First-principles data

Crystal, Space group, Case, Functional, Result
SnSi3Ge4, "Pmm2, orthorhombic", ε_biax = -4.5% in the (001) plane, PET-OMat-S (machine-learned potential), strain-induced change in total energy 36.98 meV atom⁻¹; average in-plane stress (tensile positive) -5.852 GPa
rutile tin dioxide, "P42/mnm, tetragonal", ε_biax = -2% in the (110) plane, DFT-r2SCAN, strain-induced change in total energy 17.64 meV atom⁻¹; average in-plane stress (tensile positive) -12.20 GPa
Si2N2O, Cmc21, -1.6% biaxial strain in the (001) plane, DFT-r2SCAN, strain-induced change in total energy 6.332 meV atom⁻¹; average in-plane stress (tensile positive) -5.244 GPa
In4AlGa3N7P, "Pm, monoclinic", ε_biax = +3% in the (001) plane, DFT-PBE, strain-induced change in total energy 17.07 meV atom⁻¹; average in-plane stress (tensile positive) 6.159 GPa
ScGe2SbS5, -, "atomically thin sheet, isotropic in-plane strain of +0.5%", DFT-PBE, strain-induced change in total energy 0.288 meV atom⁻¹; average in-plane stress (tensile positive) 0.910 N/m
RuCo2Ni2Si10, R-3m, +2% biaxial strain in the (0001) plane, SevenNet-0 (machine-learned potential), strain-induced change in total energy 3.270 meV atom⁻¹; average in-plane stress (tensile positive) 2.038 GPa
CdHgTe2, "P3m1, trigonal", "ε = -3% along [11-20], all other strain components zero", DFT-r2SCAN, strain-induced change in total energy 6.479 meV atom⁻¹; uniaxial normal stress (compression negative) -1.886 GPa
HfZr2TiO8, I-4, "+2% uniaxial strain along [110], other dimensions held", DFT-PBEsol, strain-induced change in total energy 3.444 meV atom⁻¹; uniaxial normal stress (compression negative) 5.410 GPa
Cu2O, Pn-3m, +2.4% biaxial strain in the (001) plane, PET-OMAD-S (machine-learned potential), strain-induced change in total energy 0.129 meV atom⁻¹; average in-plane stress (tensile positive) 0.127 GPa
GaAl2B2N5, R3m, "-3.6% uniaxial strain along [0001], other dimensions held", DFT-PBE, strain-induced change in total energy 22.84 meV atom⁻¹; uniaxial normal stress (compression negative) -22.80 GPa
InGa4P5, "Imm2, orthorhombic", "ε = +4.5% along [100], all other strain components zero", GFN1-xTB (tight binding), strain-induced change in total energy 16.63 meV atom⁻¹; uniaxial normal stress (compression negative) 4.937 GPa
BaSrHf2O6, "Cmmm, orthorhombic", -1.5% axial strain in the [100] direction, MACE-MPA-0 (machine-learned potential), strain-induced change in total energy 2.548 meV atom⁻¹; uniaxial normal stress (compression negative) -3.835 GPa
SnGeSi, Cm, +0.8% biaxial strain in the (001) plane, MACE-MPA-0 (machine-learned potential), strain-induced change in total energy 0.907 meV atom⁻¹; average in-plane stress (tensile positive) 0.697 GPa
Ti6CN5, C2/m, -3% biaxial strain in the (001) plane, PET-OMat-S (machine-learned potential), strain-induced change in total energy 32.66 meV atom⁻¹; average in-plane stress (tensile positive) -18.81 GPa
InGaN2, Cm, -0.8% uniaxial strain along [100], GFN1-xTB (tight binding), strain-induced change in total energy 0.272 meV atom⁻¹; uniaxial normal stress (compression negative) -0.770 GPa
BaTeF6, "Fdd2, orthorhombic", -1% axial strain in the [010] direction, DFT-r2SCAN, strain-induced change in total energy 0.606 meV atom⁻¹; uniaxial normal stress (compression negative) -0.818 GPa
SnGe2Te3, P-3m1, +1.5% uniaxial strain along [11-20], DFT-PBEsol, strain-induced change in total energy 1.411 meV atom⁻¹; uniaxial normal stress (compression negative) 1.098 GPa
Sn5Si3, P3m1, -0.75% biaxial strain in the (0001) plane, MACE-MPA-0 (machine-learned potential), strain-induced change in total energy 0.923 meV atom⁻¹; average in-plane stress (tensile positive) -0.671 GPa
TaNb2C3, "Immm, orthorhombic", -0.75% axial strain in the [001] direction, PET-OMat-S (machine-learned potential), strain-induced change in total energy 0.745 meV atom⁻¹; uniaxial normal stress (compression negative) -2.839 GPa
Cr4AlSnC2, P-6m2, "+2.4% biaxial strain in the (0001) plane, other dimensions held", PET-OMat-S (machine-learned potential), strain-induced change in total energy 12.81 meV atom⁻¹; average in-plane stress (tensile positive) 6.652 GPa
Na3LiS4, "P-6m2, hexagonal", -2% axial strain in the [0001] direction, DFT-PBEsol, strain-induced change in total energy 1.377 meV atom⁻¹; uniaxial normal stress (compression negative) -1.024 GPa
LiAg7, Fm-3m, +1.5% shear strain between [001] and [110], DFT (LDA), strain-induced change in total energy 0.585 meV atom⁻¹; τ 0.887 GPa
L12 Pd3Sn, Pm-3m, +1% uniaxial strain along [111], DFT-r2SCAN, strain-induced change in total energy 0.933 meV atom⁻¹; uniaxial normal stress (compression negative) 1.893 GPa
Sn2S3Se, P3m1, +1.5% shear strain between [11-20] and [1-100], MACE-MPA-0+D3(BJ) (machine-learned potential), strain-induced change in total energy 0.674 meV atom⁻¹; τ 0.616 GPa